[r2SCAN] Y4Ga2S [C2/m]: bulk modulus B0 = 68 GPa
[r²SCAN+U] SrMnO4 [P2_1/c]: modulus of rigidity = 28.0 GPa, elastic modulus = 72.7 GPa, Poisson's ratio = 0.30, mass per unit volume = 4.02 g/cm^3, K = 59.6 GPa, Ranganathan–Ostoja-Starzewski anisotropy index = 0.96
[r2SCAN] PrRe4Si2 [Cmmm]: imaginary part of the interband dielectric function at 0.5 eV = 24, imaginary part of the interband dielectric function at 0.75 eV = 32, imaginary part of the interband dielectric function at 1 eV = 22, imaginary part of the interband dielectric function at 1.25 eV = 14, imaginary part of the interband dielectric function at 1.5 eV = 16, imaginary part of the interband dielectric function at 2 eV = 12
[r2SCAN] HfNiGa [P-62m]: imaginary part of the interband dielectric function at 0.5 eV = 4.2, imaginary part of the interband dielectric function at 0.75 eV = 18, imaginary part of the interband dielectric function at 1 eV = 28, imaginary part of the interband dielectric function at 1.25 eV = 24, imaginary part of the interband dielectric function at 1.5 eV = 27, imaginary part of the interband dielectric function at 2 eV = 26